Simulation summary

Task: estimate the HSE06 (partly with r²SCAN force constants) + T-matrix and Boltzmann transport result for N_i in 4H-silicon carbide (P63mc) (4H phase, 1 × 10^20 cm^-3 of defects with charge -1, ignoring phonon scattering by free carriers) (remark: the same calculation in r2SCAN missed its lab check on dopants that give free carriers; the defect's scattering is probably a little low; from a small supercell, whose images affect the defect strongly).
Answer: 300 K lattice thermal conductivity k⊥c 185 W m-1 K-1 and κL ∥ c at 300 K 169 W m-1 K-1